When orthorhombic intermetallic Sc2Ag2Al(110) surface [Cmmm] (8.4 Å thin film) is calculated with DFT-r2SCAN, the nearest-neighbor distance averaged over all atoms is 2.780 angstrom, the vertical distance between the film's topmost and bottommost nuclei is 6.952 angstrom and the minimum distance between any two atoms is 2.681 angstrom.
We ran DFT-r2SCAN on the Nb_Ti defect in tetragonal intermetallic Ti2Ni2Ag [P4/mbm] (substituted fraction x = 1/12) and found that its substitution energy E_sub is 0.68 eV.